{"compound": "V₂SrBaO₆", "space_group": "P6̄m2", "method": "CHGNet 0.3.0 (machine-learned potential)", "remark": "without LO-TO splitting", "highest Γ-point phonon frequency [cm-1]": 659}
{"compound": "CdZnSSe", "space_group": "P3m1", "system": "+2.4% uniaxial strain along [0001]", "method": "LDA", "volume [A^3/atom]": 23.1}
{"compound": "GaBP2", "space_group": "P-4m2", "method": "r2SCAN", "E_f [eV/atom]": -0.27}
{"compound": "AsSbSeTe₂", "space_group": "Cm", "method": "PET-OMat-S (machine-learned potential)", "remark": "doubtful: it relaxed to a cell whose proportions differ from the given one's by over 8%", "Hill shear modulus [GPa]": 18.43, "isotropic Young's modulus in the Voigt–Reuss–Hill (VRH) scheme [GPa]": 43.25, "Poisson's ratio νH in the Hill approximation": 0.173, "vL (polycrystal) [km/s]": 2.896, "shear sound speed (polycrystalline) [km/s]": 1.820, "Debye temperature derived from elastic moduli [K]": 188.5}
{"compound": "W3Re", "space_group": "Immm", "system": "-1.6% uniaxial strain along [010]", "method": "r2SCAN", "a [Å]": 3.169, "b-axis lattice constant [Å]": 4.389, "c-axis lattice parameter [Å]": 8.958, "calculated density [g/cm^3]": 19.66, "average nearest-neighbour interatomic distance [Å]": 2.707, "distance from tungsten to the closest atom in its first coordination shell [Å]": 2.707}
{"compound": "Sn₂AuAg₅", "space_group": "Pm", "method": "PBEsol", "average Au-site bond length (12 nearest neighbors) [Å]": 2.951}
{"compound": "Ag₄NbTaSc₂", "space_group": "Pmm2", "method": "PBEsol", "near-Fermi-level density of states (DOS, window half-width ≈ 0.2 eV) [states/eV per atom]": 1.140}
{"compound": "CdAl₁₃Co₂", "space_group": "Amm2", "method": "PET-OMat-S (machine-learned potential)", "remark": "doubtful: it relaxed to a cell whose proportions differ from the given one's by over 8%; without LO-TO splitting", "highest Γ-point phonon frequency [cm-1]": 393}
{"compound": "iridium monosilicide (IrSi)", "space_group": "Pm3̄m", "method": "PBE", "calculated density [g/cm^3]": 13.47, "average nearest-neighbour interatomic distance [Å]": 2.603, "a [Å]": 3.006, "average Ir-site bond length (8 nearest neighbors) [Å]": 2.603, "experiment": "IrSi (MnP type, Pnma): density = 13.067 g/cm³ (X-ray density)"}
{"compound": "AlTaO4", "space_group": "Pbcn", "system": "+1.6% biaxial strain in the (010) plane", "method": "r2SCAN", "remark": "without LO-TO splitting", "highest Γ-point phonon frequency [cm-1]": 846}
{"compound": "Ti₂SiGe", "space_group": "Pmmm", "system": "biaxially strained by +1.2% in the (100) plane", "method": "PBE", "frequency of the lowest Γ-point optical mode (negative values denote imaginary frequencies) [cm-1]": 65.17}
{"compound": "La2LuAlO6", "space_group": "C2/m", "system": "+1.6% uniaxial strain along [001]", "method": "PBE+D3", "directional harmonic mean hole mass ⟨1/mh*⟩⁻¹ [m_0]": 1.365, "energy relative to the unstrained structure [meV per atom]": 2.708, "σ_uniaxial (tensile > 0) [GPa]": 4.123}
{"compound": "iron monoantimonide (FeSb)", "space_group": "P6₃/mmc", "method": "r2SCAN", "remark": "doubtful: the average over energy may be far from the value at the Fermi level itself, and can even change the other way", "near-Fermi-level density of states (DOS, window half-width ≈ 0.4 eV) [states/eV per atom]": 1.214}
{"compound": "Ag2Ga2SeS3", "space_group": "P1", "system": "+2.4% biaxial strain in the (001) plane", "method": "PBEsol", "largest Ga–ligand distance in the first coordination shell [Å]": 2.628, "out-of-plane strain ε⊥ for the (001) orientation [%]": -1.860}
{"compound": "LaYAl2O6", "space_group": "R32", "system": "+1.2% biaxial strain in the (0001) plane", "method": "HSE06@PBE", "calculated band-gap energy [eV]": 6.70}
{"compound": "PbSnTi2O6", "space_group": "P4/mmm", "method": "mBJ", "remark": "doubtful", "effective mass of electrons [m_0]": 0.86}
{"compound": "bcc cobalt", "method": "PBE", "calculated density [g/cm^3]": 8.855, "average nearest-neighbour interatomic distance [Å]": 2.430, "a [Å]": 2.806, "average Co-site bond length (8 nearest neighbors) [Å]": 2.430, "experiment": "a = 2.827 Å (bcc); Co (α, hcp, P63/mmc): density = 8.9 g/cm³ (293 K)"}
{"compound": "lead pyrovanadate (Pb₂V₂O₇)", "space_group": "Imma", "method": "r2SCAN", "maximum local spin moment [μB]": 0.000}
{"compound": "sodium cuprate(III) (NaCuO₂)", "space_group": "P4/mmm", "method": "r2SCAN", "E_f [eV/atom]": -0.93}
{"compound": "yttrium scandate (YScO₃)", "space_group": "R3̄c", "system": "pressurized to 4.5 GPa", "method": "r2SCAN", "calculated band-gap energy [eV]": 4.41, "experiment": "YScO3 (amorphous): band gap = 6.0 eV (film)"}
{"compound": "MoCrSi2", "space_group": "P21", "system": "-0.8% biaxial strain in the (100) plane", "method": "PBEsol", "near-Fermi-level density of states (DOS, window half-width ≈ 0.2 eV) [states/eV per atom]": 0.877, "energy relative to the unstrained structure [meV per atom]": 2.364, "average in-plane stress (tensile positive) [GPa]": -3.673}
{"compound": "HfNb2", "space_group": "Fd-3m", "method": "PBEsol", "near-Fermi-level density of states (DOS, window half-width ≈ 0.2 eV) [states/eV per atom]": 1.865}
{"compound": "titanium orthosilicate (TiSiO₄)", "space_group": "Cmmm", "method": "PBEsol", "calculated density [g/cm^3]": 4.258, "average nearest-neighbour interatomic distance [Å]": 1.825, "a [Å]": 6.236, "b-axis lattice constant [Å]": 6.292, "c-axis lattice parameter [Å]": 2.782, "average Ti-site bond length (6 nearest neighbors) [Å]": 1.938}
{"compound": "β-gallium(II) sulfide", "space_group": "P6₃/mmc", "system": "uniaxial [11̄00] strain of +0.75%", "method": "HSE06@PBE", "calculated band-gap energy [eV]": 2.18, "experiment": "unstrained GaS (P63/mmc): band gap = 2.5 eV"}